First-principles data

At the r²SCAN+U level, Ca3Ti2Si4O14 in C2/c shows a c-axis hole mass mh,c of 2.2 m0.
At the r²SCAN level, LiBa2GaO4 in P21/m, #11 shows a hole effective mass along b of 0.94 m0, a hole effective mass at 2 degrees from the crystallographic a direction of 7.4 m0 and a hole effective mass mh* at 2° from the (001) normal of 48 m0.
According to r²SCAN, Ca2AuN in R3m, #160 has a basal-plane hole effective mass of 3.0 m0 and a c-axis hole mass mh,c of 5.1 m0.
At the r²SCAN+rVV10 level, K2SiO2(OH)2·5H2O in P21, #4 shows a mh* along a of 5.1 m0 and a hole effective mass along b of 20 m0.
According to r²SCAN+U+rVV10, Co(PF6)2 in P-1 has a mh* along a of 22 m0.
At the r²SCAN+rVV10 level, Hg3ZrO2F6 in P-3m1 shows a basal-plane hole effective mass of 1.8 m0 and a c-axis hole mass mh,c of 12 m0.
According to r²SCAN+U, Nb4VO12 in P1, #1 has a mh* (40° from b) of 6.5 m0 and a hole effective mass mh* at 5° from the (001) normal of 38 m0.
At the r²SCAN level, CsNa(ClO3)2 in C2/c, #15 shows a c-axis hole mass mh,c of 5.6 m0.
At the r²SCAN+rVV10 level, Y2Te2S in Ibam, #72 shows a c-axis hole mass mh,c of 0.16 m0, a hole effective mass along b of 0.48 m0 and a mh* along a of 0.77 m0.
At the r²SCAN+rVV10 level, CsNaLaCl5 in C2/c, #15 shows a hole effective mass at 14 degrees from the crystallographic a direction of 5.5 m0, a hole effective mass along b of 7.5 m0 and a hole effective mass mh* at 14° from the (001) normal of 33 m0.
According to r²SCAN+rVV10, La2GeI2 in P-3m1 has a basal-plane hole effective mass of 0.86 m0 and a c-axis hole mass mh,c of 20 m0.
At the r²SCAN+rVV10 level, C10H10N2O8 in P-1, #2 shows a mh* along [110] of 3.4 m0.